[r2SCAN+rVV10//rev-vdW-DF2] Me-amd loss from adsorbed Al(Me-amd)(C2H5)2, giving Al(C2H5)2* + Me-amd*, on Al/Ir-terminated IrAl(110), Me-amd: N,N'-dimethylacetamidinate (remark: this method puts whole depositions too far uphill): reaction energy relative to isolated adsorbed species, without coadsorbate interactions = -0.30 eV
[binary-encounter-Bethe (BEB) theory on Hartree-Fock orbitals with an ωB97M-V threshold] gaseous P(tBu)Cl2, name: (tert-butyl)dichlorophosphine (remark: not checked against measurements): 10 eV total electron ionisation (EI) cross-section = 0.142 Å², 12 eV total electron ionisation (EI) cross-section = 0.533 Å², 15 eV total electron ionisation (EI) cross-section = 2.17 Å², 20 eV total electron ionisation (EI) cross-section = 6.59 Å², 30 eV total electron ionisation (EI) cross-section = 13.1 Å², 50 eV total electron ionisation (EI) cross-section = 18.4 Å²
[optB88-vdW//rev-vdW-DF2] surface reaction HI(ads) → H(ads) + I(ads) on Al/Sc-terminated Al3Sc(111) (remark: not checked against measurements): reaction energy relative to isolated adsorbed species, without coadsorbate interactions = -1.85 eV
[PBEsol ΔSCF on r2SCAN geometries] 4H-carborundum, Si_i defect, 4H polytype, charge 0, on the Si site with 4 C at 1.89 to 1.90 Å, atom: Si with 4 C at 1.88 to 1.95 Å and 1 Si at 2.40 Å, bonded to the defect's own Si (remark: such values missed their lab check; the frozen core may make Si's shifts 10 to 20% too large): Si 2p binding energy shift with respect to the corresponding site in the pristine bulk = 0.09 eV, Si 2p BE shift referenced to the mean over Si sites in the pristine host = 0.07 eV
[r2SCAN] Cl at the coincidence interface of Cu(111) with C-terminated 3C-SiC(-1-1-1), most stable site, one solute atom per 0.72 nm², matched at 13:9 surface cells, rotated by 13.9°, SiC strained by -1.4% and -1.4% (remark: an idealized interface, with no sites tried inside the SiC): shortest Cl–C interatomic distance involving the solute = 1.80 angstrom, Bader charge of solute Cl = -0.40 e, site volume of the Cl solute from Voronoi tessellation = 12.7 Å^3
[transition-state theory on rev-vdW-DF2//r2SCAN+rVV10] bare W(110) surface, tetrakis(dimethylamido)hafnium adsorbed, 1.13 nm² cell (remark: this method missed its lab check on desorption): Arrhenius activation energy of molecular desorption at 250 °C = 3.39 eV, log10 of the first-order rate constant for molecular desorption in s⁻¹ at 150 °C = -16.6, log10 of the first-order rate constant for molecular desorption in s⁻¹ at 250 °C = -8.8, log10 of the first-order rate constant for molecular desorption in s⁻¹ at 350 °C = -3.6, log10 of the first-order rate constant for molecular desorption in s⁻¹ at 450 °C = 0.1
[ωB97M-V/C-PCM//B3LYP-D4] HF/HCl-induced Si–O scission in Si(OSiH3)2(OH)-OSiH3 (a cluster mimicking SiO2) in aqueous medium, 3 further explicit waters, etchant at 1 mol/L, its parts already together, associative path (remark: this method missed its lab check): Gibbs free energy of the product complex relative to the separated reactants at 25 °C = 10.6 kJ/mol
[r2SCAN] amorphous In-Ga-Zn oxide (In:Ga:Zn = 1:1:4), Zn atom (bonded to 4 O; 2.42 Å from the defect) at interstitial H (charge +1; as a hydroxyl; nearest metals Zn at 2.3 Å, Zn at 2.4 Å, Zn at 2.4 Å, In at 2.5 Å and Zn at 2.6 Å) (remark: such values missed their lab check; a learned potential made the glass; includes a lasting rearrangement of the glass): electric quadrupole interaction constant C_Q(⁶⁷Zn) = 11.1 MHz, electric field gradient asymmetry parameter = 0.51